Computed values

crystal; space group; case; method; result
Ho2MgTiO6; P21; -; r²SCAN; "electronic dielectric constant 4.64; wavenumber of the lowest optical phonon at the Γ point 84 cm^-1; highest Γ-point phonon frequency including LO–TO splitting 747 cm^-1; average frequency ω_avg of the polar lattice vibrations 141 cm^-1"
NaCaBe4As4; Cmmm; -; r2SCAN+rVV10, from the optical spectrum; intraband plasma frequency 4.05 eV
CsSb(OH)4; C2; -; HSE; static dielectric constant 8
NaAlSnS4; I-4; -; DFT-LDA; "largest e_33 over all crystal orientations 0.46 C/m²; hydrostatic piezoelectric strain constant 0.0 pC/N; maximum thickness-extensional electromechanical coupling k_t² 7.4 %; maximum thickness-shear electromechanical coupling coefficient k² 32.2 %; highest e31,f of a substrate-clamped film 1.00 C/m²; (e31,f²/ε)_max 10.6 GPa"
NaBaLaCl6; P3; -; r2SCAN+rVV10; static dielectric constant 9
PbGaO(PO4); P212121; -; r²SCAN; ΔE_f -2.1 eV per atom
Li2IrPd; R-3m; -; phonons alone in r2SCAN, at 300 K; electronic mean free path ℓ at room temperature calculated with r²SCAN 15.4 nm
K3BaBiTe; P-6m2; -; r2SCAN+rVV10; cell volume per atom 38 A^3/atom
SrP3; C2/m; -; r2SCAN, averaged at 300 K; ⟨m_h*⟩ 0.62 m₀
ordered K0.5Li0.5NO3; P-4; -; r²SCAN; "mass per unit volume 1.96 g/cm3; energy relative to competing phases 54 meV per atom; crystal binding energy relative to isolated atoms 3.89 eV per atom"
CuI; P3m1; -; r2SCAN+D4; net magnetic moment μ 0.0 μB per atom
CrSeI; P42/mmc; -; r2SCAN+rVV10; cell volume per atom 26 A^3/atom
YBiTe; P4/nmm; -; GGA-PBEsol; net magnetic moment μ 0.0 μB per atom
Li2Ag3; R-3m; -; r²SCAN; "mass per unit volume 6.84 g/cm3; energy relative to competing phases 52 meV per atom; crystal binding energy relative to isolated atoms 2.45 eV per atom; density of states at the Fermi level 0.29 per eV per atom"
SnNb2CCl2; P-3m1; wavelength: 633, thickness: 10; GGA-PBEsol; "chroma C* 5; solar-weighted absorptance of a planar surface 36 %; VLT of a 10 nm film 41 %; width of the photon-energy range with indefinite permittivity 1.05 eV"
Pt5InSi; P4/mmm; -; anisotropic Eliashberg theory in r2SCAN; superconducting transition temperature from anisotropic Eliashberg theory with the r2SCAN functional 0.0 K